B2 ScAl in Pm-3m, cubic; DFT-r2SCAN; electrical resistivity due to phonon scattering at 300 K in the direction of highest conductivity (r²SCAN plus any spin-orbit coupling correction): 14.64 uOhm cm
FeP3O9 in Cc; r2SCAN+U, with HSE06's ε∞; low-frequency dielectric constant: 7.0